Simulation summary

r2SCAN run on amorphous form of InGaZnO4, Ga atom (bonded to 4 O; 2.81 Å from the defect) at an O vacancy holding one H (charge -1; as H on metal; the missing O was bonded to 2 Ga and 1 Zn; nearest metals In at 2.0 Å, In at 2.1 Å, In at 2.4 Å, Ga at 2.8 Å and Ga at 3.5 Å) (remark: such values missed their lab check; a learned potential made the glass; it may ionize in a larger cell; metals trap two of the electrons, and in HSE06 such forms are almost never as stable as charge +1) finished: C_Q(⁷¹Ga) = 23.8 MHz, asymmetry parameter η of the electric field gradient tensor = 0.47